## NiAl [Pm-3m], Sb on Al's site
DFT (r2SCAN) results
remark: not checked against measurements
ΔEf relative to the most stable Sb site (Ni-rich limit set by E_f = 0 for a native defect): 0.00 eV
ΔEf relative to the most stable Sb site (Al-rich limit set by E_f = 0 for a native defect): 0.00 eV
ΔEf relative to the most stable Sb site (midpoint chemical potentials): 0.00 eV

## α-AlF₃(011̄2) at its sixfold-coordinated site, ligand transfer F* + SiCl4 → Cl* + SiFCl3, which hands Cl to a top Al atom (originally bonded to 6 F; already with 2 Cl in place of as many F), surface unit cell of 1.92 nm²
r²SCAN+rVV10 results
remark: other bonds change too; the ligand ends on another atom
zero-point correction to ΔEr, non-interacting reactants to non-interacting products: 0.01 eV

## polar orthorhombic (Pca21) Hf0.5Zr0.5O2 with Ti on 6.25% of the cation sites, (111) film at +3% biaxial strain, one quasi-random Hf15Zr15Ti2O64 cell, single domain, axis 1 the long one and 3 along the polarization as counted from fluorite
r²SCAN+rVV10 results
remark: not checked against measurements; linear only in small strains; functionals disagree widely
e33 piezoelectric coefficient: -4.78 C/m²

## tetragonal Al₃Zr [I4/mmm], Zr-on-Al antisite, Al on 4d in the ideal crystal, tetragonal D0_23 polymorph
RPBE + dilute-defect thermodynamics results
remark: not checked against measurements
E_f,eff (low T, stoichiometric composition): 1.76 eV